Calculated properties

When a perovskite SrTiO3/SrZrO3 (110) superlattice (1:1 cation-layer sequence, relaxed to zero stress, P21, apc ≤ bpc) is calculated with PBEsol on r2SCAN+rVV10 geometries (remark: not checked against measurements), the site-averaged aa component of the Ti Born effective charge tensor is 6.13 e, the site-averaged b-axis Born effective charge of titanium is 6.20 e, the average c-axis Born charge of titanium is 5.09 e, the site-averaged aa component of the O Born effective charge tensor is -2.93 e, the site-averaged b-axis Born effective charge of oxygen is -2.94 e and the average c-axis Born charge of oxygen is -2.68 e.
We ran RPBE-D3//r2SCAN+rVV10 on CHF3 adsorbed on a β-Si3N4(0001) surface terminated with 6.0 NH2 nm⁻² and 6.0 NH nm⁻² (undissociated, 0.67 molecules/nm²) (remark: not checked against measurements) and found that its E_ads (negative for stable adsorption) is -0.38 eV.
When CH3CHCH2 adsorbed on Mo/Si-terminated tetragonal MoSi2(110) is calculated with r2SCAN+rVV10//rev-vdW-DF2 (remark: the same calculation in rev-vdW-DF2 missed its lab check on binding energies), the harmonic-oscillator adsorption free energy at 10 Pa, 200 °C is -0.07 eV, the harmonic-oscillator adsorption free energy at 10 Pa, 300 °C is 0.22 eV and the harmonic-oscillator adsorption free energy at 10 Pa, 400 °C is 0.50 eV.
We ran RPBE on r2SCAN+rVV10 geometries on a lone Ni atom on free-standing graphene with a single C vacancy, strained by +6% biaxially (remark: the same calculation in r2SCAN+rVV10 missed its lab check) and found that its −ΔE_ads at the most stable site, relative to the free atom is 6.82 eV and its energy at the global minimum site vs. adatom on the pristine sheet is -5.39 eV.
When substitutional fluorine on the oxygen site adjacent to an oxygen-site vacancy (FO–VO) in baddeleyite (zirconia) (charge 0, spin 1/2, on the O site with 4 Zr at a mean 2.21 Å and the O site with 3 Zr at a mean 2.09 Å, about C1 symmetry, nucleus: Zr with 6 O at 2.09 to 2.26 Å, 3.34 Å from the atom with the most spin) is calculated with DD-PBE0 on HSE06 geometries, the net unpaired spin inside the atomic Voronoi polyhedron is 0.126 electrons.
When an O vacancy near the interface of Al2O3 on Si(001) (1.4 Å into the amorphous Al2O3 from interface 1, the upper (001) face of Si against Al2O3, at a site bonded to 2 Al + 1 Si) is calculated with TASK (remark: one site in one model; one charge is only metastable; a lower structure may be missing; the same calculation in HSE06 missed its lab check), the trap energy ET − EV for the +2/+1 transition, referenced to the Si valence band is -0.25 eV.
We ran r2SCAN+rVV10 on wurtzite AlN with Zn on 6.25% of the cation sites and Mo on 2.08% of the cation sites (stress-free, one quasi-random Al44Zn3MoN48 cell, single domain) (remark: not checked against measurements) and found that its elastic stiffness constant C11 is 387 GPa, its elastic stiffness constant C12 is 140 GPa, its elastic stiffness constant C13 is 108 GPa, its elastic stiffness constant C33 is 351 GPa and its elastic stiffness constant C44 is 113 GPa.
When substitutional potassium on the aluminum site (KAl) in sapphire (alumina) (1×10²⁰ cm⁻³ defects in the -2 charge state, K displaced from the lattice site on relaxation, without phonon–carrier scattering) is calculated with r2SCAN + T-matrix and Boltzmann transport (remark: this method missed its lab check on dopants that give free carriers; the defect's scattering is probably a little low), the avg. phonon-defect scattering rate (ΔIFC only, f = 2 THz) is 1.0 ns⁻¹, the avg. phonon-defect scattering rate (ΔIFC only, f = 3 THz) is 5.4 ns⁻¹, the avg. phonon-defect scattering rate (ΔIFC only, f = 4 THz) is 21 ns⁻¹, the avg. phonon-defect scattering rate (ΔIFC only, f = 6 THz) is 160 ns⁻¹, the avg. phonon-defect scattering rate (ΔIFC only, f = 8 THz) is 190 ns⁻¹ and the avg. phonon-defect scattering rate (ΔIFC only, f = 12 THz) is 230 ns⁻¹.
We ran harmonic transition-state theory on RPBE//rev-vdW-DF2 on the reaction IrF6* + BH2* → IrF5* + BH2F* on Ir(211) (remark: a bond is so stretched that an adsorbate may be little more than its pieces; DFT didn't follow the whole path; further bonds break past the saddle) and found that its log10 of the site-normalized backward rate constant in s⁻¹ at unit coverages, 300 °C is -0.6.
When the gas-phase ion-pair formation e⁻ + AlH2(NEt2) → AlH(NEt2)⁺ + H⁻ + e⁻ is calculated with ωB97M-V//ωB97X-D3(BJ) (remark: not checked against measurements), the reaction threshold energy from thermochemistry at 0 K is 8.88 eV.
When the transition state in the aqueous cleavage of the In-N bond of In(OH)2(H2O)-NHIn(OH)2(H2O) (a cluster model of InN) by OH⁻ (3 further explicit waters, etchant at 1 mol/L, hydrolysis; at this point: In-N breaks) is calculated with ωB97M-V/SMD//B3LYP-D4, the Wiberg bond order between the central In and the leaving N is 0.09, the central In atomic charge (IAO) is 1.57 e and the partial charge on the leaving nitrogen from intrinsic atomic orbital analysis is -1.03 e.
When Si3Ge (space group P-4m2) in which Te replaces 2.08% of the Si atoms (7.5×10²⁰ cm⁻³) (ordered alloy, periodic array of neutral dopants, site beside 2 Si and 2 Ge, at the undoped r2SCAN lattice, site symmetry mm2, no spin-orbit coupling) is calculated with TASK on r2SCAN geometries (remark: the same calculation in HSE06 missed its lab check; another form is close in energy, and other methods may prefer it), the m*_opt (undoped host, rigid bands, same electron concentration) is 0.453 m0 and the bare plasma frequency ωp of the pristine host under rigid-band n-type doping to the same carrier density is 2.14 eV.
We ran DFT (r2SCAN) on polar Pca2₁ ZrO2 with cation-site fractions of 6.25% Y and 6.25% Ta ((001) thin film under +2% epitaxial strain, equal biaxial, one Zr28Y2Ta2O64 SQS supercell, single-domain, Cartesian 1 along the longest lattice vector of the polar cell, 3 along +P with fluorite as the zero of polarization) (remark: not checked against measurements) and found that its piezoelectric constant e33 is -2.54 C/m², its piezoelectric constant e31 is -4.35 C/m², its piezoelectric constant e32 is -2.69 C/m², its piezoelectric constant e15 is -0.76 C/m² and its piezoelectric constant e24 is 0.43 C/m².
We ran r2SCAN + T-matrix and Boltzmann transport on substitutional carbon on the boron site (CB) in zinc-blende boron arsenide (uncharged, spin moment 1 μB per defect, 1e20 defects per cm³) (remark: this method missed its lab check; leaves out scattering by the defect's spin or reorientation; rough, as its electronic state depends on the k-points; sensitive to a small gap between the defect's levels) and found that its thermal conductivity (lattice part, 200 K) is 299 W/mK, its thermal conductivity (lattice part, 400 K) is 191 W/mK and its thermal conductivity (lattice part, 600 K) is 149 W/mK.
We ran PBE0-D3(BJ) on gaseous Nb((CH3)3CN)(N(CH3)2)3 and found that its shortest bond length from the central Nb to a ligand N atom is 1.763 Å, its longest distance from the central Nb to a coordinated N is 2.015 Å, its IAO atomic charge at the Nb center is 1.36 e and its Q_Bader(Nb), central atom is 2.40 e.
We ran B2GP-PLYP-D3(BJ)//ωB97X-D3(BJ) on e + Al(SiH3)Cl2 → SiH3 + AlCl2+ + 2e (dissociative ionization, gas phase) (remark: not checked against measurements) and found that its reaction threshold energy from thermochemistry at 0 K is 10.79 eV.
When Si-substituted GaN (P63mc, N-site dopant fraction 2.78%, dopant concentration 1.2×10²¹ cm⁻³) (without spin-orbit coupling, periodic arrangement of neutral dopant atoms, undoped bulk r2SCAN cell dimensions) is calculated with TASK on r2SCAN geometries (remark: not checked against measurements; the valence band edge is ill-defined), the ΔE_VBM (doped − undoped, lowest sublevel, maj. spin) is -0.141 eV, the majority-spin spectral weight of the lowest VBM sublevel is 73 %, the ΔE_VBM (doped − undoped, 2nd-lowest sublevel, maj. spin) is 1.010 eV and the majority-spin spectral weight carried by the second-lowest level arising from the splitting of the valence band maximum (VBM) is 20 %.
When the reaction Si-O + H2O → Si-OH + H-O of one molecule with one Si-O bond in low-density amorphous SiO2 (one bond chosen as representative, 1.63 Å long, coordination 4 O at the attacked Si and 2 Si at the leaving O, angle at that O 127°) is calculated with r2SCAN+rVV10 (remark: the glass is a bond-switching model; other bonds change too), the zero-point vibrational energy correction to the reaction energy (isolated molecule and bare glass as reactants) is 0.14 eV.
We ran r2SCAN ΔSCF on r2SCAN+rVV10 geometries on a surface Ru atom (bonded to H and 9 Ru; 1.2 Å below the adsorbate-free surface's top heavy atom) beside reacted Sn(NMe2)4 (split into C6H18N3Sn (on Ru) and C2H6N (on Ru)) on O-precovered Ru(0001) (0.25 ML, hcp sites, 2×2) (0.99 nm⁻² coverage) (remark: its lab check passed, but had no case like this; other products may be lower) and found that its binding energy of the Ru 3d5/2 photoemission line (zero at the Fermi level, calibrated using one measured line) is 279.59 eV, its Ru 3d5/2 core-level shift with respect to the substrate line is -0.41 eV, its ΔBE_initial(Ru 3d5/2) vs. substrate peak is -0.39 eV and its screening component of the substrate-referenced ruthenium 3d5/2 binding-energy shift is -0.02 eV.
We ran PBEsol on r2SCAN+rVV10 geometries on a rutile TiO2/SiO2 (100) superlattice (alternating 7 and 1 cation planes, zero stress, space group P2/m, ideal rutile axes) (remark: this method missed its lab check) and found that its electronic dielectric constant along a is 6.71, its high-frequency dielectric constant along b is 6.72 and its c-axis electronic dielectric constant is 8.31.
We ran RPBE//r2SCAN+rVV10 on the reaction S(surface) + H2O(g) → O(surface) + H2S(g) on monolayer MoS2, after replacing 8.6 S per nm² by O (1.40 nm² cell) (remark: not checked against measurements) and found that its cumulative average reaction energy up to this coverage, starting from zero is 1.10 eV and its interval-averaged reaction energy (coverage from 5.7/nm² to the current coverage) is 1.26 eV.
When substitutional aluminum on the titanium site (AlTi) in tetragonal strontium titanate (charge 0, spin 1/2, about C1 symmetry, nucleus: O with 1 Al at 1.92 Å, 1 Ti at 2.16 Å and 3 Sr at 2.75 to 2.81 Å, with the most spin) is calculated with hybrid DFT (HSE06) (remark: this charge is never the stable one; some of the distortion may be the host's own), the atomic p spin population ρp (PAW sphere) is 0.585 electrons.
We ran optB88-vdW//r2SCAN+rVV10 on the reaction Mo(MeCp)(CO)2(NO) → O* + C8H7MoNO2* (Mo(MeCp)(CO)2(NO) = dicarbonyl(methylcyclopentadienyl)(nitrosyl)molybdenum) at a full inhibitor layer of acetylacetone (enol) (bound by Hacac → C5H7O2* + ½ H2; 3.3 per nm²), less one molecule per cell, on clean Mo(110) surface (in-plane cell area 1.54 nm²) (remark: not checked against measurements; a spectator ligand has slipped on or left its metal) and found that its reaction energy to the adsorbed products, relative to the separated reactants is -3.85 eV.
We ran collision-limit rate theory on ωB97M-V//ωB97X-D3(BJ) on the gas-phase protolysis CuCl + (CH3)3CNH2 → Cu((CH3)3CNH) + HCl (remark: this method missed its lab check on rates; no saddle was found, and the real rate may be far lower; the pair may be trapped as a complex) and found that its log10 of an upper limit on the reaction probability per collision at 100 °C in the high-pressure limit is -19.8, its log10 of an upper limit on the reaction probability per collision at 200 °C in the high-pressure limit is -15.7, its log10 of an upper limit on the reaction probability per collision at 300 °C in the high-pressure limit is -13.0 and its log10 of an upper limit on the reaction probability per collision at 400 °C in the high-pressure limit is -11.1.
We ran PBE0-D3(BJ)//ωB97X-D3(BJ) on gaseous n-C3F7OCH3 (name: heptafluoropropyl methyl ether) and found that its ionization energy without geometry relaxation is 11.96 eV.
We ran PBEsol + transition-state theory with r2SCAN vibrations on iridium monosilicide (Pnma) (at stoichiometry) (remark: the same calculation in r2SCAN missed its lab check on diffusion in compounds; the perfect crystal would probably distort at 0 K; a lower path may exist; the crystal distorts easily, so it may depend on the cell; may not be converged with the cell's size) and found that its local Arrhenius slope at 300 °C, as an activation energy, of the net-transport (not tracer) diffusivity of Ir in the a direction is 4.03 eV, its base-10 logarithm of the net-transport diffusion coefficient of iridium along [100], as distinct from its tracer value, in cm²/s at 100 °C is -57.1, its base-10 logarithm of the net-transport diffusion coefficient of iridium along [100], as distinct from its tracer value, in cm²/s at 300 °C is -38.1 and its base-10 logarithm of the net-transport diffusion coefficient of iridium along [100], as distinct from its tracer value, in cm²/s at 400 °C is -32.8.
When substitutional gallium on the tin site adjacent to an oxygen-site vacancy (GaSn–VO) in rutile tin dioxide (P4_2/mnm) (q = +1) is calculated with DFT (r2SCAN) (remark: such values missed their lab check, which had only other elements), the Sn 3d BE(defective) − BE(pristine), initial state only, 2-atom mean for the lower-valued of 2 kinds of site at 3.2 Å from the defect centre is 0.27 eV, the average initial-state Sn 3d core-level shift (CLS, binding-energy scale) from pristine bulk for 2 atoms in the shell 3.2 Å from the defect center, higher in value of the shell's 2 environments is 0.97 eV and the initial-state Sn 3d core-level shift ΔEB with respect to the perfect crystal for the atom at 5.9 Å from the defect centre is 0.55 eV.
We ran CCSD(T)//ωB97X-D3(BJ) on the gas-phase dissociative electron attachment e⁻ + SbMe2(SMe) → SbMe(SMe) + CH3⁻ (remark: not checked against measurements) and found that its reaction threshold energy from thermochemistry at 0 K is 2.35 eV.
When a surface Al atom (bonded to F and 3 N; 1.7 Å below the adsorbate-free surface's top heavy atom) beside reacted AlMe2Cl (split into C2H6Al (on Al and F) and Cl (on Al)) on AlN(0001) surface with three F atoms per four surface Al atoms (1.00 nm⁻² coverage) is calculated with r2SCAN ΔSCF on r2SCAN+rVV10 geometries (remark: its lab check passed, but had no case like this; the slab has an unscreened polarization field; the slab's own field lowers the top's lines by roughly 0.55 eV against the substrate's; other products may be lower), the Al 2p3/2 core-level shift with respect to the substrate line is -0.32 eV and the ΔBE_initial(Al 2p3/2) vs. substrate peak is -0.74 eV.
When IrCuAl2 (Cmme) (r2SCAN structure, axes a < c < b) is calculated with PBEsol + Boltzmann transport with a constant mean free path (remark: the same calculation in r2SCAN missed its lab check; a component's sign depends on the scattering that is assumed; so anisotropic that a polycrystal's value can lie far from the mean), the ordinary RH at 295 K (H ∥ a, low-field limit, negative if electron-like) is 13.1 ×10⁻¹⁰ m³/C, the ordinary RH at 295 K (H ∥ b, low-field limit, negative if electron-like) is 22.4 ×10⁻¹⁰ m³/C, the normal Hall coefficient at 295 K in a weak magnetic field parallel to c (negative for n-type conduction) is -18.4 ×10⁻¹⁰ m³/C and the directional mean of the ordinary Hall coefficient for ωcτ ≪ 1 at 295 K (RH < 0 for electrons) is 5.69 ×10⁻¹⁰ m³/C.
We ran harmonic transition-state theory on optB88-vdW//rev-vdW-DF2 on scission of chemisorbed TiI into adsorbed Ti and I on C54-TiSi2(111) terminated by Si (remark: the same calculation in rev-vdW-DF2 missed its lab check on barriers) and found that its log₁₀ of the forward rate constant kf (s⁻¹) at 200 °C is 2.9, its log₁₀ of the forward rate constant kf (s⁻¹) at 300 °C is 4.5, its log₁₀ of the forward rate constant kf (s⁻¹) at 400 °C is 5.7 and its log10 of the site-normalized backward rate constant in s⁻¹ at unit coverages, 300 °C is 12.4.
We ran RPBE on rescaled PBEsol geometries on the type A step (close-packed edge, {100}-type riser) between (111) terraces of lead (Fm-3m) (non-reconstructed (223) vicinal slab, 1 ML step height, 14.1 Å terrace width) (remark: the same calculation in r2SCAN+rVV10 missed its lab check; not converged with the slab's thickness or the k-mesh) and found that its ledge formation energy per edge repeat unit is 81 meV and its step energy per unit length is 22.5 meV/Å.